Task: estimate the LAK result for ordered Hf$_{0.25}$Zr$_{0.25}$Ti$_{0.5}$PdCuAl (#121) (remark: doubtful: it includes the strain energy of another functional's geometry).
Answer: ΔH$_{mix}$ relative to HfTiPd$_{2}$Cu$_{2}$Al$_{2}$ (P$\bar{4}$m2) and ZrTiPd$_{2}$Cu$_{2}$Al$_{2}$ (P$\bar{4}$m2) 0.108 meV/atom